First-principles data

We ran TASK on r²SCAN geometries on rutile GeO2 (P42/mnm) with W on 4.17% of the Ge sites (1.5×10²¹ cm⁻³) (periodic array of neutral dopants, at the undoped r2SCAN lattice, site symmetry mmm, no spin-orbit coupling) (remark: not checked against measurements; another form is close in energy, and other methods may prefer it) and found that its mean energy of the second-lowest minority-spin W d level in the conduction band (above the valence band edge) is 5.56 eV, its bottom of the second-lowest minority-spin W d level in the conduction band (above the valence band edge) is 5.41 eV, its top of the second-lowest minority-spin W d level in the conduction band (above the valence band edge) is 5.74 eV, its filling of the second-lowest minority-spin W d level in the conduction band is 0.0 % and its share on W of the second-lowest minority-spin W d level in the conduction band is 70 %.